{"formula": "TiF", "case": "atomically thin sheet", "xc": "DFT-LDA", "density of states within about 0.4 eV of the Fermi level [states/eV per atom]": 0.367}
{"formula": "Nb2WMoSe8", "sg": "P1", "case": "neutral Se vacancy (site 5 of 8), 24-atom cell", "xc": "HSE06 hybrid DFT", "remark": "doubtful: the average over energy may be far from the value at the Fermi level itself, and can even change the other way", "density of states within about 0.4 eV of the Fermi level [states/eV per atom]": 0.184}
{"formula": "Ti₄NbCN₄", "sg": "R3m, #160", "xc": "optPBE-vdW", "density of states within about 0.4 eV of the Fermi level [states/eV per atom]": 0.396}
{"formula": "rock-salt ZrC", "sg": "Fm-3m", "case": "Mo substituting for Zr, 1 in 16", "xc": "r2SCAN+SOC", "density of states within about 0.4 eV of the Fermi level [states/eV per atom]": 0.213}
{"formula": "Hf₂N", "sg": "Pnnm, #58", "case": "neutral N monovacancy, simulation box of 24 atoms", "xc": "HSE06 hybrid DFT", "density of states within about 0.4 eV of the Fermi level [states/eV per atom]": 0.337}
{"formula": "SrCuBi", "sg": "P6̄m2, #187", "xc": "MN12-SX", "density of states within about 0.4 eV of the Fermi level [states/eV per atom]": 0.133}
{"formula": "TaNb3As4Se4", "sg": "C2", "xc": "DFT (PBEsol)", "density of states within about 0.4 eV of the Fermi level [states/eV per atom]": 0.641, "highest zone-centre vibration of the computed cell [cm⁻¹]": 286.6}
{"formula": "MoAl₁₂", "sg": "Im3̄, #204", "xc": "vdW-DF2", "density of states within about 0.4 eV of the Fermi level [states/eV per atom]": 0.365}
{"formula": "NbW2MoCo8", "sg": "P3m1", "case": "neutral Mo-on-W antisite (next to 12 Co, 1 Mo and 3 W), 36-atom cell", "xc": "DFT (PBEsol)", "density of states within about 0.4 eV of the Fermi level [states/eV per atom]": 1.496}
{"formula": "Ti₃Cr₂Si₃", "sg": "P6₃/mcm, #193", "case": "Hf dopant on a Ti site, 1 in every 12 substituted", "xc": "r2SCAN+SOC", "density of states within about 0.4 eV of the Fermi level [states/eV per atom]": 0.685}
{"formula": "Sr₂YS₃", "sg": "P3̄m1, #164", "case": "neutral S monovacancy (next to 6 Sr), simulation box of 24 atoms", "xc": "r2SCAN+SOC", "density of states within about 0.4 eV of the Fermi level [states/eV per atom]": 0.288}
{"formula": "Zr₃NbCo₈", "sg": "Cm, #8", "xc": "SCAN+rVV10", "remark": "doubtful: the average over energy may be far from the value at the Fermi level itself, and can even change the other way", "density of states within about 0.4 eV of the Fermi level [states/eV per atom]": 1.223}
{"formula": "CoAlF₆", "sg": "R3̄, #148", "case": "Hg dopant on an Al site, 1 in every 4 substituted", "xc": "r2SCAN meta-GGA", "remark": "doubtful: the run may have ended in a false, metastable or unconverged electronic or spin state", "density of states within about 0.4 eV of the Fermi level [states/eV per atom]": 0.277, "spin polarisation near the Fermi level [%]": -58.22, "largest spin moment on one atom [μB]": 3.328}
{"formula": "RuAgCuO₄", "sg": "Imma, #74", "case": "neutral Ag-on-Ru antisite, simulation box of 28 atoms", "xc": "r2SCAN meta-GGA", "remark": "doubtful", "density of states within about 0.4 eV of the Fermi level [states/eV per atom]": 0.389, "spin polarisation near the Fermi level [%]": 13.12, "net spin moment of the cell [μB]": 3.126, "largest spin moment on one atom [μB]": 1.429}
{"formula": "TaNb₆C₃N₄", "sg": "Cm, #8", "case": "neutral B interstitial, simulation box of 42 atoms", "xc": "vdW-DF", "density of states within about 0.4 eV of the Fermi level [states/eV per atom]": 0.370}
{"formula": "YSc3Al4", "sg": "Im-3m", "xc": "HSE03", "density of states within about 0.4 eV of the Fermi level [states/eV per atom]": 0.383}
{"formula": "Ag₇Sn", "sg": "Fm3̄m, #225", "case": "Ge dopant on a Sn site, 1 in every 4 substituted", "xc": "rev-vdW-DF2", "remark": "doubtful", "density of states within about 0.4 eV of the Fermi level [states/eV per atom]": 0.298}
{"formula": "Mo₂CoNi", "sg": "P4/mmm, #123", "case": "neutral Mo monovacancy, simulation box of 32 atoms", "xc": "DFT (PBEsol)", "density of states within about 0.4 eV of the Fermi level [states/eV per atom]": 0.924, "net spin moment of the cell [μB]": 0.000, "largest spin moment on one atom [μB]": 0.000}
{"formula": "MgPt12Ga3", "sg": "P4/mmm", "xc": "SOGGA", "density of states within about 0.4 eV of the Fermi level [states/eV per atom]": 0.629}
{"formula": "ScAuGa", "sg": "P6̄m2, #187", "xc": "GAM", "density of states within about 0.4 eV of the Fermi level [states/eV per atom]": 0.591}
{"formula": "Nb3Rh", "sg": "Pm-3n", "xc": "LAK", "density of states within about 0.4 eV of the Fermi level [states/eV per atom]": 0.779}
{"formula": "Co4Pt3Pd", "sg": "P4/mmm", "case": "Ir substituting for Pt (site 1 of 2), 8.33% Ir", "xc": "r2SCAN meta-GGA", "density of states within about 0.4 eV of the Fermi level [states/eV per atom]": 0.878, "spin polarisation near the Fermi level [%]": -63.78, "net spin moment of the cell [μB]": 38.81, "largest spin moment on one atom [μB]": 2.117}
{"formula": "LaPd2SbP", "sg": "Cmme", "case": "Li substituting for Pd (5-fold site), 1 in 12", "xc": "HSE06 hybrid DFT", "density of states within about 0.4 eV of the Fermi level [states/eV per atom]": 0.312}
{"formula": "beta-MoB2", "sg": "R-3m", "case": "Zr substituting for Mo, 1 in 8", "xc": "DFT-LDA", "density of states within about 0.4 eV of the Fermi level [states/eV per atom]": 0.276}